DFT results

Calculations on a free-standing (101) slab of tetragonal (P42/nmc) ZrO2 with 6 cation layers (indexed using lattice constants 3.6 × 3.6 × 5.2 Å, uncoated, 1 V_O and 1 Zr-site Ba per lateral cell of 45 Å², dopants confined to the outermost cation plane) with one-shot HSE06 on r2SCAN+rVV10 orbitals and geometries (remark: the same calculation in r2SCAN+rVV10 missed its lab check; includes the doped film's leaving its phase with the dopants in the middle) yield a segregation energy of Ba from the film's middle, negative if favorable of -2.261 eV per Ba.